DFT results

Calculations on La₂Ir₂Ni in Immm, no. 71 (biaxial ε_∥ = +1.5%, (001) plane) with HSE06 yield a mean density of states in a window of roughly ±0.2 eV centred on E_F of 0.377 states/eV per atom, a total energy per atom referenced to zero strain of 6.527 meV/atom and a mean in-plane stress (negative in compression) of 3.216 GPa. With r2SCAN, we obtain for Nb₂PtCu in I4/mmm, no. 139 a mean density of states in a window of roughly ±0.2 eV centred on E_F of 0.634 states/eV per atom, a mean magnitude of the group velocity on the Fermi surface of 5.744 10⁵ m/s, an isotropically averaged Drude plasma energy of 6.480 eV, a Drude ħω_p (ab-plane component) of 6.837 eV, a Drude plasma energy ħω_p along the c axis of 5.700 eV and a bulk resistivity × MFP, directional mean of 8.105 10⁻¹⁶ Ω m². With HSE12+SOC, we obtain for SrRuCoAs₂ in I4̄m2, no. 119 a mean density of states in a window of roughly ±0.2 eV centred on E_F of 0.248 states/eV per atom. With HSE06, we obtain for La2InGa3Al4 in Amm2 (-0.8% uniaxial strain along [001]) a mean density of states in a window of roughly ±0.2 eV centred on E_F of 0.447 states/eV per atom, a total energy per atom referenced to zero strain of 0.346 meV/atom and a uniaxial tensile stress (negative in compression) of -0.592 GPa. Calculations on SrPdMg in P6̄m2, no. 187 (constrained to the SrPdIn lattice) with r2SCAN yield a mean density of states in a window of roughly ±0.2 eV centred on E_F of 0.422 states/eV per atom, a mean magnitude of the group velocity on the Fermi surface of 6.716 10⁵ m/s, an isotropically averaged Drude plasma energy of 4.803 eV, a Drude ħω_p (ab-plane component) of 5.200 eV, a Drude plasma energy ħω_p along the c axis of 3.892 eV and a bulk resistivity × MFP, directional mean of 16.81 10⁻¹⁶ Ω m². Calculations on CdTaN2 in P4/mmm with TPSS yield a mean density of states in a window of roughly ±0.2 eV centred on E_F of 0.252 states/eV per atom and a mean magnitude of the group velocity on the Fermi surface of 6.847 10⁵ m/s. Calculations on Ag₄Hg in Immm, no. 71 with LDA yield a mean density of states in a window of roughly ±0.2 eV centred on E_F of 0.275 states/eV per atom. With r²SCAN-L, we obtain for Sc₂HfS₄ in Cmmm, no. 65 a mean density of states in a window of roughly ±0.2 eV centred on E_F of 0.437 states/eV per atom. With PBEsol+SOC, we obtain for TaVMn4Ga2 in I4/mmm (remark: doubtful) a mean density of states in a window of roughly ±0.2 eV centred on E_F of 0.703 states/eV per atom, a largest single-site spin moment (m_max) of 1.741 Bohr magnetons and a magnitude of the largest atomic orbital magnetic moment of 0.046 Bohr magnetons. Calculations on Ti5Rh in P4/mmm with vdW-DF-cx yield a mean density of states in a window of roughly ±0.2 eV centred on E_F of 1.270 states/eV per atom. Calculations on Cu4Ag4Ge in I4/mmm with HISS (remark: doubtful) yield a mean density of states in a window of roughly ±0.2 eV centred on E_F of 0.194 states/eV per atom. With PBEsol, we obtain for SrIn₅ in P6/mmm, no. 191 a mean density of states in a window of roughly ±0.2 eV centred on E_F of 0.485 states/eV per atom, an isotropically averaged Drude plasma energy of 5.832 eV, a Drude ħω_p (ab-plane component) of 6.317 eV, a Drude plasma energy ħω_p along the c axis of 4.712 eV, a bulk resistivity × MFP, directional mean of 13.15 10⁻¹⁶ Ω m² and an ab-plane ρ × λ of 11.84 10⁻¹⁶ Ω m². Calculations on RhCu₅ in Cmmm, no. 65 with LDA yield a mean density of states in a window of roughly ±0.2 eV centred on E_F of 0.473 states/eV per atom. With r2SCAN, we obtain for TaPt₂Ag in I4/mmm, no. 139 (constrained to the HfPt₂Ag lattice) a mean density of states in a window of roughly ±0.2 eV centred on E_F of 0.535 states/eV per atom, a mean magnitude of the group velocity on the Fermi surface of 2.426 10⁵ m/s, an isotropically averaged Drude plasma energy of 2.370 eV, a Drude ħω_p (ab-plane component) of 2.451 eV, a Drude plasma energy ħω_p along the c axis of 2.197 eV and a bulk resistivity × MFP, directional mean of 33.16 10⁻¹⁶ Ω m². With vdW-DF2, we obtain for Au₂AgZn in P4/mmm, no. 123 (at 6 GPa) a mean density of states in a window of roughly ±0.2 eV centred on E_F of 0.284 states/eV per atom and a mean magnitude of the group velocity on the Fermi surface of 10.75 10⁵ m/s. With BEEF-vdW, we obtain for Sc₂ZrGaC in P4/mmm, no. 123 a mean density of states in a window of roughly ±0.2 eV centred on E_F of 0.410 states/eV per atom. With r2SCAN, we obtain for Ti2MoNi in Fm-3m a mean density of states in a window of roughly ±0.2 eV centred on E_F of 0.489 states/eV per atom, a mean magnitude of the group velocity on the Fermi surface of 3.490 10⁵ m/s, a polycrystalline shear modulus in the Voigt-Reuss-Hill approximation of 82.43 GPa, a modulus of elasticity (Hill average) of 214.2 GPa, a second-order elastic constant C11 of 312.9 GPa and a second-order elastic constant C12 of 110.3 GPa. Calculations on ordered Mg₀.₅Zn₀.₅S₀.₇₅Te₀.₂₅ in Cmmm, no. 65 (constrained to the Mg₂Cd₂S₃Te lattice) with MS-PBEl yield a mean density of states in a window of roughly ±0.2 eV centred on E_F of 0.122 states/eV per atom. Calculations on BaCaPtAl in R3m, no. 160 with AM05 yield a mean density of states in a window of roughly ±0.2 eV centred on E_F of 0.977 states/eV per atom, a mean magnitude of the group velocity on the Fermi surface of 3.193 10⁵ m/s, an isotropically averaged Drude plasma energy of 3.495 eV, a Drude ħω_p (ab-plane component) of 3.869 eV, a Drude plasma energy ħω_p along the c axis of 2.591 eV and a bulk resistivity × MFP, directional mean of 17.12 10⁻¹⁶ Ω m². With LDA, we obtain for Ni₃InSi₂ in P6/mmm, no. 191 a mean density of states in a window of roughly ±0.2 eV centred on E_F of 0.294 states/eV per atom. Calculations on β-Sn (ε = +3% along [110], all other strain components zero) with TPSS yield a mean density of states in a window of roughly ±0.2 eV centred on E_F of 0.505 states/eV per atom and a mean magnitude of the group velocity on the Fermi surface of 12.49 10⁵ m/s. With LAK, we obtain for 2H-NbS₂ in P6₃/mmc, no. 194 ([11̄00]–[0001] shear strain: +2.25%) a mean density of states in a window of roughly ±0.2 eV centred on E_F of 0.893 states/eV per atom. With PBEsol, we obtain for NbMoAgAl₅ in Pmm2, no. 25 a mean density of states in a window of roughly ±0.2 eV centred on E_F of 0.341 states/eV per atom, a polycrystalline shear modulus in the Voigt-Reuss-Hill approximation of 89.78 GPa, a modulus of elasticity (Hill average) of 222.2 GPa, a Poisson's ratio (Hill) of 0.237, a speed of sound (longitudinal, polycrystalline) of 6.711 km/s and an isotropic aggregate V_S of 3.939 km/s. Calculations on TaNbAu2 in P4/mmm with MS0 (remark: doubtful) yield a mean density of states in a window of roughly ±0.2 eV centred on E_F of 0.628 states/eV per atom and a mean magnitude of the group velocity on the Fermi surface of 5.054 10⁵ m/s. With HSE06, we obtain for SrRh₃Sn₂ in P6mm, no. 183 (constrained to the CaRh₃Sn₂ lattice) a mean density of states in a window of roughly ±0.2 eV centred on E_F of 0.256 states/eV per atom. With AM05, we obtain for TiVSi in P4/nmm, no. 129 a mean density of states in a window of roughly ±0.2 eV centred on E_F of 0.514 states/eV per atom. Calculations on FePt₂Ni in P4/mmm, no. 123 (ε = -2.25% along [001], all other strain components zero) with HSEsol yield a mean density of states in a window of roughly ±0.2 eV centred on E_F of 0.299 states/eV per atom, an electron spin polarization in an energy window around E_F of -43.76 %, a largest single-site spin moment (m_max) of 3.709 Bohr magnetons, a total energy per atom referenced to zero strain of 7.131 meV/atom and a uniaxial tensile stress (negative in compression) of -7.473 GPa. Calculations on HfSn2 in Cmcm (-0.75% biaxial strain in the (001) plane) with AM05 yield a mean density of states in a window of roughly ±0.2 eV centred on E_F of 0.366 states/eV per atom, a total energy per atom referenced to zero strain of 1.004 meV/atom and a mean in-plane stress (negative in compression) of -1.002 GPa. Calculations on ordered Be₂Zr₀.₅Ti₀.₅ in Immm, no. 71 (biaxial ε_∥ = +1%, (001) plane) with AM05 yield a mean density of states in a window of roughly ±0.2 eV centred on E_F of 0.581 states/eV per atom. Calculations on ordered GaP₀.₅Sb₀.₅ in P3m1, no. 156 with r2SCAN yield a mean density of states in a window of roughly ±0.2 eV centred on E_F of 0.024 states/eV per atom. With HSE06, we obtain for Ga₄NP₂Sb in P3m1, no. 156 (ε = +2% along [11̄00], all other strain components zero) a mean density of states in a window of roughly ±0.2 eV centred on E_F of 0.074 states/eV per atom, a total energy per atom referenced to zero strain of 2.806 meV/atom and a uniaxial tensile stress (negative in compression) of 2.098 GPa. Calculations on ordered Sn₀.₅Ge₀.₂₅Si₀.₂₅ in Pmm2, no. 25 (biaxial ε_∥ = -0.75%, (001) plane) with r²SCAN+D3(BJ) yield a mean density of states in a window of roughly ±0.2 eV centred on E_F of 0.032 states/eV per atom, a total energy per atom referenced to zero strain of 0.990 meV/atom and a mean in-plane stress (negative in compression) of -0.781 GPa.